Simulation summary

We ran r2SCAN+rVV10 on Rh2 S6 Si1 Zn1 [P21/c] and found that its density is 4.55 g/cm³, its energy above competing phases is 101 meV/atom and its cohesive energy is 4.30 eV/atom.
When Mg1 Rh3 Sb4 [P63/mmc] (NM calculation) is calculated with r2SCAN+rVV10, the density is 8.30 g/cm³, the cohesive energy is 4.23 eV/atom and the states at Fermi level is 0.484 per eV per atom.
We ran r2SCAN+rVV10 on O5 Pb2 Zr1 [I4/mmm] and found that its density is 8.18 g/cm³, its energy above competing phases is 132 meV/atom and its cohesive energy is 5.32 eV/atom.
We ran r2SCAN meta-GGA on LiCd3Co4Mn8S16 [P-4m2] and found that its density is 3.78 g/cm³, its energy above competing phases is 30 meV/atom, its cohesive energy is 3.91 eV/atom and its states at Fermi level is 0.19 per eV per atom.
We ran r2SCAN meta-GGA on ZrNbSi2 [P21/c] and found that its density is 6.00 g/cm³, its energy above competing phases is 68 meV/atom, its cohesive energy is 6.16 eV/atom and its states at Fermi level is 0.32 per eV per atom.
We ran r2SCAN meta-GGA on C2 Mo7 [Cmc21] and found that its density is 9.44 g/cm³, its energy above competing phases is 87 meV/atom, its cohesive energy is 6.07 eV/atom and its states at Fermi level is 0.48 per eV per atom.
When Hf2NbO6 [P21/c] is calculated with r2SCAN meta-GGA, the density is 8.19 g/cm³, the energy above competing phases is 33 meV/atom and the cohesive energy is 7.46 eV/atom.
When Li2CdGe [F-43m] is calculated with r2SCAN+D4, the density is 5.01 g/cm³ and the energy above competing phases is -18 meV/atom.
We ran r2SCAN+U on Ag2 Ba1 Mn1 O6 [P-1] and found that its density is 5.74 g/cm³ and its energy above competing phases is 38 meV/atom.
When ordered AlAs0.8P0.2 [I-4m2] is calculated with r2SCAN+rVV10, the density is 3.51 g/cm³, the energy above competing phases is 275 meV/atom, the cohesive energy is 3.81 eV/atom and the states at Fermi level is 0.14 per eV per atom.
When Ni3 O4 Zn1 [R-3m] is calculated with r2SCAN+U, the density is 6.82 g/cm³ and the energy above competing phases is 31 meV/atom.
We ran r2SCAN+rVV10 on Mg2 Se5 W1 [P-1] and found that its density is 5.80 g/cm³, its energy above competing phases is 75 meV/atom and its cohesive energy is 4.09 eV/atom.
When Zr2TiBe3Si3 [P-62m] is calculated with r2SCAN meta-GGA, the density is 4.51 g/cm³, the energy above competing phases is 39 meV/atom, the cohesive energy is 5.29 eV/atom and the states at Fermi level is 0.14 per eV per atom.
We ran r2SCAN meta-GGA on Lu4 O5 [Pbca] and found that its density is 9.26 g/cm³, its energy above competing phases is 62 meV/atom and its cohesive energy is 7.01 eV/atom.
Experiment gives MoO2 (P21/c) a density of 6470 kg/m³ (298 K). When rutile MoO2 [P42/mnm] is calculated with r2SCAN+U, the density is 6.13 g/cm³ and the states at Fermi level is 0.10 per eV per atom.
When Cl13 Li6 Ta3 [Fm-3m] is calculated with r2SCAN meta-GGA, the density is 3.37 g/cm³, the energy above competing phases is 82 meV/atom and the cohesive energy is 4.02 eV/atom.
When GaGe3N5 [P63/mmc] is calculated with r2SCAN meta-GGA, the density is 5.19 g/cm³, the energy above competing phases is 192 meV/atom and the cohesive energy is 4.35 eV/atom.
We ran r2SCAN meta-GGA on Fe3 Mn1 Si4 [R3] and found that its density is 6.25 g/cm³, its energy above competing phases is 24 meV/atom, its cohesive energy is 4.77 eV/atom and its states at Fermi level is 0.53 per eV per atom.
When P2 Rh1 W3 [I-4m2] is calculated with r2SCAN+rVV10, the density is 13.63 g/cm³, the energy above competing phases is 44 meV/atom, the cohesive energy is 6.74 eV/atom and the states at Fermi level is 0.39 per eV per atom.
We ran r2SCAN+rVV10 on Au5 Be1 Sb3 V1 [Cm] and found that its density is 11.87 g/cm³, its energy above competing phases is 49 meV/atom and its states at Fermi level is 0.32 per eV per atom.
When Ag1 Sc1 Sn1 [P4/nmm] (NM calculation) is calculated with r2SCAN meta-GGA, the density is 6.96 g/cm³, the cohesive energy is 3.86 eV/atom and the states at Fermi level is 0.261 per eV per atom.
We ran r2SCAN meta-GGA on In1 N2 Ta2 [I4/mmm] and found that its density is 12.29 g/cm³, its energy above competing phases is 381 meV/atom, its cohesive energy is 6.28 eV/atom and its states at Fermi level is 0.56 per eV per atom.
When Cr2 Ge1 O5 [P-3m1] is calculated with r2SCAN+U, the density is 4.88 g/cm³ and the energy above competing phases is 234 meV/atom.
When B1 Be3 Si2 Zr3 [Cmcm] is calculated with r2SCAN meta-GGA, the density is 4.98 g/cm³, the energy above competing phases is 21 meV/atom, the cohesive energy is 5.62 eV/atom and the states at Fermi level is 0.25 per eV per atom.
We ran r2SCAN meta-GGA on Ga3N2 [Imm2] and found that its density is 6.18 g/cm³, its energy above competing phases is 364 meV/atom, its cohesive energy is 3.78 eV/atom and its states at Fermi level is 0.18 per eV per atom.
When La1 Nb1 Sn2 [Pmma] is calculated with r2SCAN meta-GGA, the density is 7.13 g/cm³, the energy above competing phases is 66 meV/atom, the cohesive energy is 4.76 eV/atom and the states at Fermi level is 0.54 per eV per atom.
When LaCrC2 [P63/mmc] is calculated with r2SCAN meta-GGA, the density is 6.63 g/cm³, the energy above competing phases is 183 meV/atom, the cohesive energy is 5.74 eV/atom and the states at Fermi level is 0.46 per eV per atom.
We ran r2SCAN+rVV10 on As2 Bi4 S3 [C2/m] and found that its density is 7.37 g/cm³, its energy above competing phases is 42 meV/atom, its cohesive energy is 3.07 eV/atom and its states at Fermi level is 0.01 per eV per atom.
When Co1 Ge2 Mn2 [Pnma] is calculated with r2SCAN meta-GGA, the density is 7.31 g/cm³, the energy above competing phases is 31 meV/atom, the cohesive energy is 3.96 eV/atom and the states at Fermi level is 0.46 per eV per atom.
We ran r2SCAN+rVV10 on VSbP [I4/mmm] and found that its density is 5.84 g/cm³, its energy above competing phases is 254 meV/atom, its cohesive energy is 4.13 eV/atom and its states at Fermi level is 0.47 per eV per atom.
We ran r2SCAN+rVV10 on Al1 Ir1 Mg1 Na1 O6 [P312] and found that its density is 4.85 g/cm³ and its cohesive energy is 5.08 eV/atom.
We ran r2SCAN+rVV10 on Co1 Ni1 Te3 [I41/amd] and found that its density is 7.60 g/cm³, its energy above competing phases is 15 meV/atom, its cohesive energy is 3.68 eV/atom and its states at Fermi level is 0.44 per eV per atom.